Compound, Symmetry, System, Method, IP [eV]
Ga2AlAsTe3, Cm, "(001) surface, ending in half a plane of Ga over Te, from the bulk band edges", HSE06, 5.3
CaCl2-type O₂Pt(010) slab, -, "terminated by O over Pt, from the bulk band edges", HSE06, 8.3
Ba₃Bi₂CaO₉(101̄0) slab, P3̄m1, "terminated by half a plane of O over BaBiO, 2 O and BaCaO, from the bulk band edges", r²SCAN, 5.3
CaReO₄Cl·2H₂O(001) slab, Cmcm, "terminated by 2 H over 2 O, from the bulk band edges", r²SCAN, 7.4
Cu2B2SeS3, C2, "(30-1) surface, ending in S over Cu, from the bulk band edges", r²SCAN, 5.3
ScGa7N8, Cm, "(001) surface, ending in Ga2N2 over ScGaN2, from the bulk band edges", HSE06, 6.8
NiP4O11, P21/c, "(100) surface, ending in O over P, from the bulk band edges", r2SCAN+U, 9.0
LaBiOS2, P4/nmm, "(001) surface, ending in S over Bi, from the bulk band edges", HSE06, 5.4